Task: estimate the DFT (PBEsol) result for random substitution of silicon by carbon in orthorhombic nickel monosilicide (NiSi) (Pnma) (c = 3.1/100 per lattice site, or 6% relative to Si sites only).
Answer: density 6.12 g/cm³ and ΔV/V0 vs. the defect-free crystal with equal site count (uncertainty ≥ 0.5 percentage points) -1.7 %

Task: estimate the r2SCAN+rVV10 result for La- and Ta-codoped o-Hf₀.₅Zr₀.₅O₂ (Pca2₁), La at 3.12% and Ta at 3.12% of the cation sublattice (no applied stress, one SQS realization with cell contents Hf₁₅Zr₁₅LaTaO₆₄).
Answer: density 8.271 g/cm³ and ω_eff of the polar phonons 301 cm^-1

Task: estimate the r2SCAN+rVV10 result for wz-GaN with a cation-site Sc concentration of 8.33% (no applied stress, one SQS realization with cell contents Ga₄₄Sc₄N₄₈).
Answer: density 5.875 g/cm³, effective IR-active phonon frequency for E ⊥ c 552 cm^-1 and effective frequency of polar phonons polarized along c 519 cm^-1

Q: What does r2SCAN+rVV10 give for La- and P-codoped o-Hf₀.₅Zr₀.₅O₂ (Pca2₁), La at 6.25% and P at 6.25% of the cation sublattice (no applied stress, one SQS realization with cell contents Hf₁₄Zr₁₄La₂P₂O₆₄) (remark: the polar phase is strongly distorted; a more distorted form of the stress-free polar phase is lower)?
A: The density is 7.740 g/cm³ and the ω_eff of the polar phonons is 221 cm^-1.

Q: What does r2SCAN+rVV10 give for tetragonal (P42/nmc) Hf0.5Zr0.5O2 with Se on 3.12% of the anion sites (no applied stress, one SQS realization with cell contents Hf₁₆Zr₁₆O₆₂Se₂) (remark: the tetragonal cell is distorted, and is tetragonal only on average)?
A: The density is 8.168 g/cm³ and the ω_eff of the polar phonons is 251 cm^-1.

Q: What does r2SCAN+rVV10 give for monoclinic (P21/c) ZrO2 with Sb on 6.25% of the cation sites and compensating vacancies on 1.56% of the O sites (stress-free, one quasi-random Zr30Sb2O63 cell)?
A: The density is 5.856 g/cm³ and the ω_eff of the polar phonons is 336 cm^-1.

Task: estimate the r2SCAN+rVV10 result for wz-ZnO with a cation-site Be concentration of 25% ((0001) film, -3% biaxial strain, one Zn₃₆Be₁₂O₄₈ SQS).
Answer: density 5.601 g/cm³, effective IR-active phonon frequency for E ⊥ c 487 cm^-1 and effective frequency of polar phonons polarized along c 434 cm^-1

Task: estimate the r2SCAN+rVV10 result for HfO₂:Ce (Pca2₁, Ce on 6.25% of cation sites) ((001) film, -1% biaxial strain, one Hf₃₀Ce₂O₆₄ SQS).
Answer: density 10.420 g/cm³ and ω_eff of the polar phonons 312 cm^-1

Task: estimate the DFT (PBEsol) result for random substitution of palladium by silicon in orthorhombic palladium monosilicide (PdSi) (Pnma) (c = 6.2/100 per lattice site, or 12% relative to Pd sites only) (remark: a cell changed shape, which a film might not allow).
Answer: density 7.00 g/cm³ and ΔV/V0 vs. the defect-free crystal with equal site count (uncertainty ≥ 0.5 percentage points) 1.8 %

Task: estimate the rev-vdW-DF2 result for solid Os(C7H8)(C6H8) (C7H8 has SMILES Cc1ccccc1, C6H8 has SMILES C1=CCCC=C1) (hypothetical P1̄ molecular crystal with 2 formula units in the primitive cell, packing taken from the Ru analog).
Answer: density 2.370 g/cm³ and lowest Γ-point optical phonon wavenumber 28 cm^-1

Q: What does r2SCAN+rVV10 give for Sc- and H-doped o-HfO₂ (Pca2₁), Sc on 3.12% of cation sites and H on 1.56% of anion sites (no applied stress, one SQS realization with cell contents Hf₃₁ScO₆₃H)?
A: The density is 10.335 g/cm³ and the ω_eff of the polar phonons is 317 cm^-1.

Task: estimate the r2SCAN+rVV10 result for monoclinic (P21/c) HfO2 with Gd on 12.5% of the cation sites and Ta on 12.5% of the cation sites (stress-free, one quasi-random Hf24Gd4Ta4O64 cell).
Answer: density 9.951 g/cm³ and ω_eff of the polar phonons 331 cm^-1

Q: What does r2SCAN+rVV10 give for Pca21-phase ZrO₂ doped with 6.25% Y and 3.12% Ge (cation-site basis) and containing 1.56% compensating O vacancies (O-site basis) (no applied stress, one SQS realization with cell contents Zr₂₉Y₂GeO₆₃)?
A: The density is 5.930 g/cm³ and the ω_eff of the polar phonons is 287 cm^-1.

Q: What does r2SCAN+rVV10 give for ZrO₂:Sn (Pca2₁, Sn on 3.12% of cation sites) (no applied stress, one SQS realization with cell contents Zr₃₁SnO₆₄)?
A: The density is 6.079 g/cm³ and the ω_eff of the polar phonons is 305 cm^-1.

Q: What does r2SCAN+rVV10 give for porous organosilicate glass (SiCOH) with two methyl groups to three Si (remark: the glass is a bond-switching model)?
A: The density is 1.29 g/cm³.

Q: What does r2SCAN+rVV10 give for ZrO₂ in the monoclinic P21/c phase (coherent with the (011) plane of the polar phase at +2% biaxial strain, in its own most stable orientation)?
A: The density is 6.121 g/cm³ and the ω_eff of the polar phonons is 331 cm^-1.

Q: What does r2SCAN+rVV10 give for scandium-doped Hf₀.₅Zr₀.₅O₂, monoclinic P21/c polymorph, 6.25% cation-site substitution, 1.56% of O sites vacant as compensation (εxx = εyy = +2% referred to the polar phase's (111) plane, this phase's own lowest-energy orientation, one SQS realization, Hf₁₅Zr₁₅Sc₂O₆₃)?
A: The density is 7.958 g/cm³ and the ω_eff of the polar phonons is 341 cm^-1.

Q: What does r2SCAN+rVV10 give for gallium-doped Hf₀.₅Zr₀.₅O₂, monoclinic P21/c polymorph, 6.25% cation-site substitution, 1.56% of O sites vacant as compensation (εxx = εyy = 0% referred to the polar phase's (001) plane, this phase's own lowest-energy orientation, one SQS realization, Hf₁₅Zr₁₅Ga₂O₆₃)?
A: The density is 7.860 g/cm³ and the ω_eff of the polar phonons is 343 cm^-1.

Task: estimate the r2SCAN+rVV10 result for t-HfO₂:Gd (P42/nmc) with 6.25% Gd on the cation sublattice and 1.56% charge-compensating V_O on the O sublattice (εxx = εyy = 0% referred to the polar phase's (001) plane, this phase's own lowest-energy orientation, one SQS realization, Hf₃₀Gd₂O₆₃) (remark: the tetragonal cell is distorted, and is tetragonal only on average).
Answer: density 10.300 g/cm³ and ω_eff of the polar phonons 254 cm^-1

Q: What does r2SCAN+rVV10 give for tetragonal (P42/nmc) ZrO2 with Cd on 3.12% of the cation sites and compensating vacancies on 1.56% of the O sites (stress-free, one quasi-random Zr31CdO63 cell)?
A: The density is 6.094 g/cm³ and the ω_eff of the polar phonons is 212 cm^-1.

Task: estimate the r2SCAN+rVV10 result for monoclinic (P21/c) ZrO2 with Ti on 6.25% of the cation sites (clamped to the polar phase's (001) plane at +1% biaxial strain, in its own lowest orientation, one quasi-random Zr30Ti2O64 cell).
Answer: density 5.741 g/cm³ and ω_eff of the polar phonons 330 cm^-1

Task: estimate the r2SCAN+rVV10 result for polar o-ZrO₂ with 3.12% of the cations replaced by Ca and 1.56% of the O sites left vacant as compensation ((111) film, +1% biaxial strain, one Zr₃₁CaO₆₃ SQS).
Answer: density 5.838 g/cm³ and ω_eff of the polar phonons 292 cm^-1

Q: What does r2SCAN+rVV10 give for monoclinic (P21/c) HfO2 with Gd on 6.25% of the cation sites and Nb on 6.25% of the cation sites (stress-free, one quasi-random Hf28Gd2Nb2O64 cell)?
A: The density is 9.801 g/cm³ and the ω_eff of the polar phonons is 337 cm^-1.

Q: What does r2SCAN+rVV10 give for HfO₂:Ti (Pca2₁, Ti on 6.25% of cation sites) ((001) film, -1% biaxial strain, one Hf₃₀Ti₂O₆₄ SQS)?
A: The density is 10.380 g/cm³ and the ω_eff of the polar phonons is 314 cm^-1.